DFT results

SnIn2ZnP4 in I-4, #82 by r²SCAN, without spin-orbit coupling, at 300 K → electron DOS mass 0.09 mₑ, DOS effective mass m_d* for holes 1.24 mₑ